r²SCAN run on Fe2Se3S in Pm, No. 6 finished: electronic dielectric constant = 17.8, vibrational part of the static dielectric constant = 4.96, index of refraction (n) = 4.22, birefringence = 0.549, reflectance R (hν < E_g) = 0.380, electronic polarizability volume = 19.1 Å³ per formula unit
r²SCAN + SOC run on SrMgH4 in Cmc21, electrons finished: 900 K Seebeck coefficient when doped to 1e+18 carriers per cubic centimeter = -736 uV/K, 900 K Seebeck coefficient when doped to 1e+19 carriers per cubic centimeter = -537 uV/K, 900 K Seebeck coefficient when doped to 1e+20 carriers per cubic centimeter = -341 uV/K, 900 K Seebeck coefficient when doped to 1e+21 carriers per cubic centimeter = -160 uV/K
r²SCAN + SOC run on MgAgAs-type ErAuSn (remark: The undoped crystal's own electrons and holes change the coefficient by 10 μV/K or more up to 10²⁰ per cm³ at 300 K, up to 10²⁰ at 600 K and up to 10²⁰ at 900 K, and the second set's often at heavier doping and lower temperature too. Those values, of which some even have their sign reversed, hang on the overlap, and on giving electrons and holes the same relaxation time. r2SCAN can close a real gap. In the DFT code and without spin-orbit coupling, HSE06 gives these bands a gap of 0.20 eV) finished: intrinsic carrier density at 300 K = 3.9e+19 per cm³, intrinsic carrier density at 600 K = 7.4e+19 per cm³, intrinsic carrier density at 900 K = 1.2e+20 per cm³
r²SCAN+U run on ZnNi4O5 in C2/m, No. 12, 600 K finished: lattice thermal conductivity κ_L = 8.7 W/m-K, phonon thermal conductivity of the isotopically pure crystal = 8.7 W/m-K, κ_lat (grain size 100 nm) = 5.7 W/m-K, phononic thermal diffusivity = 2.0 mm²/s, isochoric heat capacity per unit volume = 4.24 MJ/(m³ K), mode-heat-capacity-weighted average anharmonic linewidth as a percentage of frequency = 5.2
HSE06 + SOC run on Cs3(B12H12)Br in R-3m, No. 166, hole carriers finished: (PF/τ)_max (300 K) = 14 ×10¹⁰ W/(m K² s), (PF/τ)_max (600 K) = 18 ×10¹⁰ W/(m K² s), (PF/τ)_max (900 K) = 18 ×10¹⁰ W/(m K² s)
r²SCAN+U run on KMnGa2(PO4)3·2H2O in C2/c, No. 15 (remark: without LO-TO splitting) finished: highest Γ-point phonon frequency = 3530 1/cm
r²SCAN+rVV10 run on BaCaSnSb2 in Cmc2_1, No. 36 (remark: may be too low, without LO-TO splitting) finished: highest lattice vibrational frequency = 193 1/cm
r²SCAN+U run on Ba2CoGe2O7 in P-42_1m, No. 113 finished: one-dimensional rms displacement of Ba atoms at 0 K = 0.038 angstrom, one-dimensional rms displacement of Co atoms at 0 K = 0.043 angstrom, one-dimensional rms displacement of Ge atoms at 0 K = 0.037 angstrom, one-dimensional rms displacement of O atoms at 0 K = 0.062 angstrom